First-principles data

HSE06 predicts that tetragonal Ca4Hf3O10 (space group I4/mmm, tetragonal) has a theoretical smallest direct gap of 5.577 eV.
PET-OMat-S (machine-learned potential) predicts that tetragonal Mg2GdAg (space group I4/mmm, tetragonal) has an energy of formation of -0.10 eV per atom.
GGA-PBEsol predicts that Ba3Mg2Cu2As4 (space group P-3m1) (-1% uniaxial strain along [11-20]) has an energy relative to the unstrained cell of 0.743 meV/atom and a uniaxial stress, positive in tension of -0.929 GPa.
LDA predicts that trigonal Hf3SSe2Te3 (space group P3m1, trigonal) (under biaxial strain of +0.8% in the (0001) plane) has a theoretical band gap of 0.00 eV.
HSE06 gives trigonal BaPb2Te3 (space group P-3m1, trigonal) (under biaxial strain of +0.5% in the (0001) plane) a theoretical smallest direct gap of 1.782 eV and a median energy of the optical transitions of 3.553 eV.
revTPSS gives tetragonal SrTa2O6 (space group P4/mmm, tetragonal) a theoretical band gap of 2.17 eV. In the lab, SrTa2O6 (orthorhombic, Pnma) shows a band gap of 4.4 eV.
r²SCAN gives Au ((111)-plane biaxial strain: +1.5%, cell clamped out of plane) (remark: doubtful: two programs disagree under PBEsol) a reflectance at 589 nm of 71.77 %, a refractive index at 589 nm of 0.693, an extinction coefficient at 589 nm of 2.636 and a refractive index at 193 nm of 1.712. In the lab, unstrained Au (Fm-3m) shows a refractive index of 0.19 (at 950 nm, 298 K).
PET-OMat-S (machine-learned potential) gives tetragonal MoWIr4In2 (space group P4/mmm, tetragonal) a volume of 16.1 Å³ per atom.